[DFT-r2SCAN] W2InC (P6_3/mmc, no. 194): formation energy per atom = 0.24 eV atom⁻¹
[DFT-r2SCAN] La5Ge3P (P6_3/mcm, no. 193): formation energy per atom = -1.07 eV atom⁻¹
[DFT-PBE] rubidium copper trichloride (Pbcn, no. 60): formation energy per atom = -1.14 eV atom⁻¹
[DFT-PBE] MoPO4 (Amm2, no. 38): formation energy per atom = -1.85 eV atom⁻¹
[r2SCAN+rVV10] Mn(NH3)2Br2 (C2/m, no. 12): formation energy per atom = -0.69 eV atom⁻¹; vs measured: Mn(NH3)2Br2 (phase not stated): formation enthalpy = -155.2 kcal/mol (single crystal, 298.15 K)
[vdW-DF-cx] CsRbO (C2/m): formation energy per atom = -1.08 eV atom⁻¹
[DFT-r2SCAN] B2 MgPd: formation energy per atom = -0.72 eV atom⁻¹
[r2SCAN+rVV10] FePSe3 (R-3, no. 148): formation energy per atom = -0.26 eV atom⁻¹